Ta3Ca2Li2O10 in I4/mmm, r2SCAN structure by r2SCAN → product of bulk resistivity and electron mean free path for current along a, with constant mean free path 29.4 ×10⁻¹⁶ Ω m², resistivity–mean free path product for transport along c, constant-λ approximation 1170 ×10⁻¹⁶ Ω m², product of bulk resistivity and electron mean free path ρ0λ (constant λ, conductivity averaged over directions) 43.5 ×10⁻¹⁶ Ω m²
CH2CCHC adsorbed on Co(0001) by rev-vdW-DF2 → q_Bader(ads) -0.93 e, work-function difference between the surface with and without the adsorbate, one adsorbate per 0.85 nm² -0.45 eV, ω_max of the adsorbate (harmonic) 3010 cm⁻¹
SiO2(101) (α-cristobalite, single SiOH: 4.9 nm⁻²), Hf atom (in C2H5Cl2HfO2; bonded to 2 O and 2 Cl, and to 2 O of the surface) of the adsorbed product of the step O-HfCl3* + glycol → O-HfCl2(OCH2CH2OH)* + HCl (earlier: HfCl4 binds at O-H and loses Cl as HCl), coverage 0.61 per nm² by PBEsol ΔSCF on r²SCAN+rVV10 geometries (remark: not checked against measurements; the product may have lower forms; less sure for a transition metal in a compound) → Hf 4f7/2 binding energy shift relative to Hf bonded to 4 Cl in gas-phase HfCl4 -1.36 eV
In2Zr in I4_1/amd, r2SCAN structure by LAK → average Fermi velocity 6.31 ×10⁵ m/s